First-principles data

| Crystal | Case | Method | Remark | Result |
|---|---|---|---|---|
| amorphous HfO2 with 6.7 OH per nm² | etch step *Hf + *OH + HF(g) + H2O(g) → *Hf-F + H2O(g) + H2O(g) (HF turning OH into H2O, with H2O as the proton's relay), 1.19 nm² cell | ωB97M-V//r2SCAN+rVV10 | not checked against measurements; one patch of a glass that a learned potential made; the barrier may be largely the molecule's release from another site | activation barrier (from the adsorbed state) 0.49 eV; transition-state energy (relative to the separated reactants) -1.11 eV; reverse barrier (from the adsorbed products) 0.58 eV |
| a-Si₃N₄ with 4.3 NH₂/nm² and 4.3 NH/nm² | reaction N-H* + Ru(chd)(CO)3 → N-Ru(CO)3(chd·H)* (Ru(chd)(CO)3 = tricarbonyl(1,3-cyclohexadiene)ruthenium), 1.16 nm² supercell | ωB97M-V//r2SCAN+rVV10 | r2SCAN+rVV10 missed its lab check on barriers; a lower path may exist; its edge-sharing tetrahedra may be unusually reactive; one patch of a glass that a learned potential made; the slab has a lower form | activation barrier (from the adsorbed state) 2.53 eV; transition-state energy (relative to the separated reactants) 1.67 eV |
| bare Pt(111) surface | reaction HfCp2Cl2 → Hf(C5H5)Cl2* + C5H5* (HfCp2Cl2 = dichlorobis(cyclopentadienyl)hafnium), 1.07 nm² supercell | rev-vdW-DF2//r2SCAN+rVV10 | r2SCAN+rVV10 missed its lab check on barriers; a lower, reacted state exists; its electronic state is in doubt; the saddle covers only part of the step; the saddle may be that of another motion | activation barrier (from the adsorbed state) 0.32 eV |
| amorphous SiO2 with 4.1 OH per nm² | reaction C5H13O2Si* + H2O → C5H14O3Si + H* at a full inhibitor layer of trimethoxy(propyl)silane (bound by Si(nPr)(OMe)3 + H* → SiC5H13O2* + CH4O; 2.8 per nm²), 1.45 nm² cell | r2SCAN+rVV10 | this method missed its lab check on layers' densities and losses; one patch of a glass that a learned potential made; the slab has a lower form | activation barrier (from the adsorbed state) 1.39 eV; transition-state energy (relative to the separated reactants) 0.93 eV; reaction energy (from the separated reactants to the adsorbed products) 0.16 eV; reaction energy (from the separated reactants to the separated products) 1.01 eV; desorption energy of the gaseous product 0.84 eV |
| amorphous Al₂O₃ with 7.2×10¹⁴ OH/cm² | reaction C6H4N3* + H* → benzotriazole at a full inhibitor layer of benzotriazole (bound by benzotriazole + OH* → C6H4N3* + H2O; 3.6 per nm²), 1.11 nm² supercell | r2SCAN+rVV10 | this method missed its lab check on layers' densities and losses; one patch of a glass that a learned potential made; other bonds change too; the slab has a lower form | activation barrier 0.04 eV; largest barrier from a minimum on the path itself 0.11 eV; reaction energy (to the adsorbed products) -0.21 eV; reaction energy (to the separated products) 1.43 eV; desorption energy of the gaseous product 1.63 eV |
| hydroxylated monoclinic ZrO2(-111), with 4.5 bridging OH per nm², carrying the product of O-H* + Ru(tmm)(CO)3 → O-Ru(CO)3(tmm·H)* | reaction Ru(CO)3(tmm·H)* + H2 → Ru(CO)2(tmm·H)(H2)* + CO, 1.33 nm² supercell | r2SCAN+rVV10 | not checked against measurements; a lower path may exist; the ligand could probably leave far faster unaided | activation barrier (from the adsorbed state) 0.99 eV; transition-state energy (relative to the separated reactants) 0.83 eV |
| clean InP(110) | reaction PH2C(CH3)3(g) → PHC(CH3)3* + H* (dissociative adsorption; PHC(CH3)3 goes to the In atom and H to the P atom) at two top atoms that surface each other across a trough (bare In and bare P), 1.47 nm² cell | HSE06-D3(BJ)//r2SCAN+rVV10 | r2SCAN+rVV10 missed its lab check on barriers | activation barrier (from the adsorbed state) 0.69 eV; transition-state energy (relative to the separated reactants) -0.65 eV; reverse barrier 0.13 eV |
| a-Si:H supercell of composition H₁₂Si₁₀₈ (hydrogen atomic fraction 10%) | reaction Si-H + H2O → Si-OH + H2 of one molecule with one Si-H bond, at one 1.5 Å bond picked for a low transition state, with the attacked Si bonded to H at 1.50, Si at 2.32, Si at 2.37 and Si at 2.38 Å, and the leaving H to 1 Si | PBE0-D3(BJ) on r2SCAN+rVV10 geometries | barely checked against measurements; a learned potential made the glass; other bonds change too; probably about 0.2 eV too low, to judge by coupled cluster on molecules; includes the molecule's move from another atom, where it may react more easily | activation barrier (from the molecule's lowest state beside the bond) 2.10 eV |
| otherwise H-covered Si(001)-2×1 | reaction Si2H6(g) → Si2H5* + H* (dissociative adsorption) at the two atoms of one dimer (bare Si and bare Si), 2.36 nm² cell | RPBE//r2SCAN+rVV10 | r2SCAN+rVV10 missed its lab check on barriers | activation barrier (from the adsorbed state) 0.17 eV; transition-state energy (relative to the separated reactants) 0.31 eV; reverse barrier 1.99 eV; overall barrier (largest rise from any state to a later one) 0.31 eV |
| Si₀.₅Ge₀.₅(100)-(2×1) slab with every dimer atom bonded to a single H | etch step (*Si)2(*SiH)GeH + HF(g) → (*Si)2GeHF + *SiH2 (HF breaking the Ge-Si dimer bond), initial first coordination shell of one Ge: H at 1.54 Å and Si at 2.40, 2.41, 2.44 Å, in-plane cell area 1.22 nm² | HSE06-D3(BJ)//r2SCAN+rVV10 | r2SCAN+rVV10 missed its lab check on barriers; one random arrangement of the alloy | activation barrier (from the adsorbed state) 1.60 eV; transition-state energy (relative to the separated reactants) 1.47 eV; reverse barrier 1.75 eV; overall barrier (largest rise from any state to a later one) 1.60 eV |
| porous OSG (SiCOH) with CH3/Si = 2/3 (Si₂₇C₁₈O₄₅H₅₄ cell) | reaction Si-O + HF → Si-F + H-O of one molecule with one Si-O bond, via the lowest-energy TS located among the bonds studied | rev-vdW-DF2 on r2SCAN+rVV10 geometries | barely checked against measurements; the glass is a bond-switching model; probably about 0.2 eV too low, to judge by coupled cluster on molecules | activation barrier (from the molecule's lowest state beside the bond) 1.03 eV |
| borophosphosilicate glass with three B and two P to 14 Si (modelled as Si28B6P4O75) | reaction B-O + HCl → B-Cl + H-O of one molecule with one B-O bond, at the bond with the lowest transition state found | r2SCAN on r2SCAN+rVV10 geometries | barely checked against measurements; the glass is a bond-switching model; probably about 0.2 eV too low, to judge by coupled cluster on molecules; the attacked bond doesn't fully break | activation barrier (from the molecule's lowest state beside the bond) 0.95 eV |